Mg14Cd6Zn14TeSe35 in Cm
functional: HSEsol
cell volume per atom: 25.0 Å³/atom